{"formula": "monoclinic P21/c phase of ZrO2 with 3.12% of the O atoms removed for charge compensation and 12.5% of the cations replaced by Al, layer by layer, in adjacent cation planes normal to the b axis of the ferroelectric phase", "case": "no applied stress or strain, modeled with a Zr28Al4O62 cell", "xc": "r²SCAN", "remark": "not checked against measurements; the polar phase is strongly distorted; the monoclinic phase is strongly distorted", "energy relative to the polar Pca21 phase [meV per formula unit]": -48.7}